| Crystal | Symmetry | Case | Functional | Remark | Result |
|---|---|---|---|---|---|
| MoS3Se5W3 | Pm, No. 6 | neutral Se-on-W antisite defect (next to 2 S and 4 Se), cell size N_atoms = 24 | HSE06+D3(BJ) | - | calculated width of the largest electronic gap close to EF 0.554 eV; calculated energy gap between occupied and unoccupied states 0.294 eV |
| CaCs2F6Mn | Fm-3m, No. 225 | neutral Ca-on-Cs antisite defect, cell size N_atoms = 30 | hybrid DFT (HSE06) | - | calculated width of the largest electronic gap close to EF 3.461 eV; calculated energy gap between occupied and unoccupied states 1.111 eV; total magnetization of the cell 14 Bohr magnetons; maximum atom-resolved spin moment 4.650 Bohr magnetons |
| FeF2 | C2/m | (110) surface, 6.5 Å film | HISS | not the ground state | maximum atom-resolved spin moment 3.597 Bohr magnetons |
| Ca2P3Pd2Pt2 | I-4m2, No. 119 | - | DFT (PBEsol) | - | a 4.084 Å; length of lattice vector c 18.87 Å; density 8.187 g/cm³; nearest-neighbor distance averaged over all atoms 2.502 Å; shortest interatomic distance d_min 2.291 Å |
| Ca4GaP | P4/mmm | - | DFT (PBEsol) | - | N(E) within ~0.4 eV of EF 0.508 states/eV per atom; GH 19.59 GPa; E_VRH 49.89 GPa; second-order elastic constant C11 58.37 GPa; second-order elastic constant C12 37.97 GPa; second-order elastic constant C13 14.46 GPa |
| F6KP | R-3, No. 148 | - | HSE12s | - | calculated energy gap 10.8 eV |
| Ba4CuZn | P4/mmm, No. 123 | (110) face, film 11.3 angstroms in thickness | r2SCAN+rVV10+SOC | - | E_vac − EF 2.5 eV |
| Mn3Sn | - | (10-10) film, about 9 Å thick, with Pt for the outermost Sn | DFT (PBEsol) | doubtful | nearest-neighbor distance averaged over all atoms 2.451 Å; geometric thickness (center to center of the outermost atoms) 7.512 Å; nearest-neighbor distance between a substituted site and the rest of the film 2.570 Å |
| MnNa2Se4Sn | I-4, No. 82 | Ga on the Sn site, 1 in every 4 substituted | DFT (PBEsol) | - | calculated width of the largest electronic gap close to EF 0.501 eV; calculated energy gap between occupied and unoccupied states 0.000 eV |
| Al3Ga7 | C2/m, No. 12 | (110) face, film 7.7 angstroms in thickness | DFT (PBEsol) | - | surface energy per unit area 0.7 J m-2 |
| Ir2Sc3Zn | P4/mmm, No. 123 | (101) face, film 9.1 angstroms in thickness | DFT (r2SCAN) | - | calculated energy gap 0.0 eV |
| C2Hf2NTa | P3m1, No. 156 | - | hybrid DFT (HSE06) | - | calculated energy gap 0.0 eV |